CsNaS [P4/nmm] | PBE+D3(BJ) | highest zone-centre vibration of the computed cell: 218.8 cm⁻¹
HfZrSO [P3m1], 1/1 superlattice | MACE-MPA-0+D3(BJ) (machine-learned potential) | highest zone-centre vibration of the computed cell: 340.1 cm⁻¹
Al₂LaYO₆ [R32], 1/1 superlattice | MACE-MPA-0 (machine-learned potential) | highest zone-centre vibration of the computed cell: 730.5 cm⁻¹
Al4SbAs3 [P3m1] | GFN1-xTB (tight binding) | highest zone-centre vibration of the computed cell: 404.9 cm⁻¹